DFT results

With hybrid DFT (HSE06), we obtain for RhF6 [#62] a calculated least direct gap of 2.80 eV.